- Ba1 F6 Pb1 Sn1 (space group P4/nmm), element: F, temperature: 800, vacancies: 0: PET-MAD corrected by r²SCAN+U, by classical dynamics log D_tr (or upper bound) for F in the ideal lattice from DFT-corrected MLIP MD at T = 800 K -5.46 cm²/s, log₁₀ σ_F (ionic, 800 K, perfect crystal, value or upper limit) -0.16 log₁₀ of S/cm